## Ge3Si3N8 in Cc, +0.75% biaxial strain in the (001) plane
r2SCAN meta-GGA results
remark: doubtful
direction-averaged hole mass mh (harmonic mean): 1.462 m_e

## NiCu3 in I4/mmm
r2SCAN meta-GGA results
V/N: 11.2 Å3/atom

## millerite (nickel monosulfide), +2% equibiaxial strain in (0001)
SCAN results
DOS within ~0.2 eV of EF: 0.452 states/eV per atom

## Li5F3Cl2 in R-3m, at 1.5 gigapascals
r2SCAN meta-GGA results
electron effective mass m*: 0.76 m_e

## InAlO3 in C2/m, +3% uniaxial strain parallel to [001]
MACE-MPA-0+D3(BJ) (machine-learned potential) results
E_strained − E_unstrained: 6.805 meV atom⁻¹
uniaxial stress σ (positive in tension): 6.101 GPa

## Cd4GeSiO8 in P3m1
DFT-LDA results
theoretical smallest direct gap: 0.976 eV

## Co2Ge in P63/mmc, at 6 GPa
DFT-LDA results
DOS within ~0.2 eV of EF: 1.081 states/eV per atom

## HfSn3S8 in R-3m, +1.5% biaxial strain in the (0001) plane, other dimensions held
GGA-PBEsol results
avg. NN distance rNN: 2.569 angstrom
d_min(Sn–first shell): 2.581 angstrom
longest Sn bond length in the first coordination shell: 2.586 angstrom

## Al2SiO5 in Cmcm
GGA-PBEsol results
relative energy E_rel (reference: P-1 structure): 75.31 meV atom⁻¹

## La2ScRuO6 in P4/mmm, at 6 GPa
GGA-PBEsol results
V/N: 12.2 Å3/atom

## NiO (nickel monoxide) in R-3m
PBE+U results
single-crystal elastic constant C44: 103.5 GPa
maximum site-projected spin moment: 1.669 Bohr magnetons
Poisson's ratio from the Hill-averaged bulk and shear moduli: 0.277
aggregate compressional wave velocity VP: 7.037 km/s
shear sound speed (polycrystalline): 3.909 km/s
θD^el: 612.5 K
measured: ordered moment 2 μB (rhombohedral, for Ni, neutron diffraction), Poisson's ratio 0.278 (trigonal, single crystal, 296 K, Hill average from single-crystal constants, ultrasonic pulse), longitudinal speed of sound 6.58 km/s (trigonal, single crystal, 296 K, Hill average from single-crystal constants, ultrasonic pulse), transverse speed of sound 3.614 km/s (trigonal, single crystal, 300 K, Hill average from single-crystal constants, ultrasonic pulse), Debye temperature 579.2 K (trigonal, single crystal, 296 K, from elastic constants, ultrasonic pulse)

## Hf2CoPd3Si4 in C222
MACE-MPA-0 (machine-learned potential) results
formation energy per atom: -0.72 eV atom⁻¹